Computed values

Crystal & Symmetry & Functional & me* along b [m0] & Electron effective mass along the a axis [m0] \\
\hline
Cs2LiCoO4 & Fddd & r2SCAN+U & 12 & 14 \\